Computed values

With DD-r²SCANH, we obtain for ZrSSe (P2₁/m, no. 11) (+0.75% isotropic strain within the (100) plane) a calculated band gap of 1.60 eV. As measured, ZrSSe (P-3m1) has a band gap of 1.46 eV (single crystal, n-type, approximate).
Calculations on Hg₂Be₂Se₃S (Pm, no. 6) with r2SCAN yield a volume of 21.8 Å³/atom.
Calculations on MgZr3Cu2NiAl2 (Amm2) with r²SCAN+SOC yield a volume of 16.8 Å³/atom.
With HSE06, we obtain for B₂SiGe₃P₂ (C2, no. 5) a highest zone-centre vibration of the computed cell of 743.8 cm⁻¹ and an energy of mixing from BSi2P and BGe2P in the I-42d structure of 1.455 meV/atom.
Calculations on InHf₃ (Fmmm, no. 69) with PBEsol yield a volume of 21.1 Å³/atom.
With PBEsol, we obtain for NbLaSr₂O₆ (R3̄, no. 148) a lowest optical phonon at the zone centre (negative if imaginary) of 70.43 cm⁻¹, a mean electronic relative permittivity of 4.698, a long-wavelength refractive index (mean over directions) of 2.167 and a birefringence (extraordinary less ordinary index) of -0.015.
With PBEsol, we obtain for Ca3Sn2O7 (Cmmm) a mean electron mass of 0.28 m_e.
Calculations on CuAuRb₂Se₂ (C2/m, no. 12) (-2% uniaxial strain parallel to [001]) with r2SCAN (remark: without LO-TO splitting) yield a top optical phonon of 312 cm-1.